Relaxed structures from a DFT study of the aqueous cleavage of the Sn-N bond of SnF3-NHSn(OH)3 (a cluster model of the oxidised surface of a nitride of Sn) by HF; 3 further explicit waters

They can include metastable forms and fragments. Learned potentials proposed many of the starting structures.

The reactants' complex (4 F, 11 H, 1 N, 6 O and 2 Sn atoms, singlet), relaxed in B3LYP-D4 in a continuum of water:
24
pbc="F F F"
O -0.682 3.343 -2.014
Sn -0.235 2.134 -0.521
O -1.887 1.991 0.562
O 1.246 2.733 0.627
N 0.26 0.189 -1.189
Sn 1.586 -1.15 -0.051
F 2.724 0.445 0.432
F 2.663 -1.438 -1.704
F 2.788 -2.317 1.02
F -2.104 -2.44 -0.373
O -2.001 -0.536 1.585
O 0.516 -0.704 1.759
O 0.28 -2.676 -0.432
H 0.549 -3.513 -0.02
H -2.668 2.343 0.101
H 1.916 2.013 0.67
H 0.68 0.285 -2.124
H -2.211 -1.172 0.868
H -2.115 0.363 1.192
H -0.525 -0.633 1.705
H 0.836 0.083 2.234
H -0.626 -0.312 -1.34
H 0.085 3.519 -2.588
H -1.074 -2.551 -0.397

The products' complex (4 F, 11 H, 1 N, 6 O and 2 Sn atoms, singlet), relaxed in B3LYP-D4 in a continuum of water:
24
pbc="F F F"
O 0.472 1.853 -1.076
Sn -0.517 1.61 0.617
O -0.044 0.015 1.741
O -1.923 0.285 -0.386
N 0.806 2.998 1.722
Sn 0.846 -2.333 -1.547
F 1.723 -0.527 -1.369
F -0.031 -4.128 -1.591
F 1.436 -2.486 -3.448
F 2.54 -3.176 -0.914
O -2.016 2.799 1.132
O -0.887 -1.365 -1.984
O 0.304 -2.25 0.557
H 0.93 1.009 -1.296
H 0.651 0.18 2.4
H -2.529 -0.194 0.204
H 0.791 3.927 1.286
H -1.566 -1.975 -2.315
H -2.856 2.51 0.737
H 0.881 -2.782 1.131
H 1.78 2.675 1.72
H -1.499 -0.417 -1.03
H 0.191 -1.342 1.009
H 0.518 3.113 2.7

An intermediate (4 F, 11 H, 1 N, 6 O and 2 Sn atoms, singlet), relaxed in B3LYP-D4 in a continuum of water:
24
pbc="F F F"
O -0.919 -2.323 -0.062
Sn -0.337 -0.913 1.269
O 1.621 -1.071 0.864
O -1.198 -1.519 2.945
N -1.134 0.618 0.026
Sn 0.199 1.932 -1.116
F 1.508 3.078 -2.067
F -0.715 1.448 -2.817
F 1.165 2.316 0.625
F -1.028 3.469 -0.798
O 0.316 0.801 2.582
O 1.515 0.264 -1.442
O 0.265 -1.762 -2.445
H -0.719 -3.226 0.236
H 2.184 -0.697 1.563
H -1.734 -2.314 2.779
H -1.724 1.232 0.603
H 1.793 -0.178 -0.586
H -0.376 1.202 3.137
H 0.689 1.522 2.01
H -1.769 0.173 -0.649
H 1.044 -0.496 -1.945
H -0.224 -2.033 -1.623
H -0.422 -1.524 -3.088

An intermediate (4 F, 11 H, 1 N, 6 O and 2 Sn atoms, singlet), relaxed in B3LYP-D4 in a continuum of water:
24
pbc="F F F"
O 1.167 1.094 2.354
Sn -0.22 0.935 0.907
O -1.177 2.689 1.071
O -1.648 -0.044 2.343
N 0.425 -1.062 0.48
Sn 0.768 -1.966 -1.491
F 2.603 -2.541 -0.916
F 0.96 -2.892 -3.252
F -1.118 -1.366 -2.024
F -0.032 -3.643 -0.736
O -1.887 0.495 -0.461
O 1.463 -0.198 -2.28
O 0.981 1.663 -0.713
H 1.155 1.973 2.766
H -0.743 3.25 1.735
H -1.474 0.149 3.281
H -0.235 -1.688 0.957
H 0.605 2.434 -1.173
H -1.689 -0.206 -1.152
H -2.246 1.271 -0.925
H 1.309 -1.175 0.992
H -2.59 0.153 2.193
H 1.223 0.925 -1.437
H 2.402 -0.25 -2.521

The reactants' complex (4 F, 11 H, 1 N, 6 O and 2 Sn atoms, singlet), relaxed in B3LYP-D4 in a continuum of water:
24
pbc="F F F"
O -0.608 1.275 -2.209
Sn -0.588 1.458 -0.154
O -2.09 0.142 0.032
O -0.483 1.369 2.049
N 1.267 0.435 -0.126
Sn 1.313 -1.661 0.559
F 3.1 -1.35 1.394
F 2.158 -2.159 -1.18
F 1.264 -3.581 1.088
F -0.5 -0.993 -2.998
O -0.765 3.412 0.057
O 0.301 -1.062 2.223
O -0.581 -1.99 -0.509
H -0.499 -1.809 -1.48
H -2.496 0.161 0.915
H 0.134 1.987 2.477
H 1.918 0.958 0.474
H -1.298 -1.353 -0.216
H -0.761 3.854 -0.809
H -0.363 -1.704 2.521
H -0.184 0.415 2.28
H 1.669 0.465 -1.071
H -1.352 1.734 -2.634
H -0.555 -0.003 -2.682
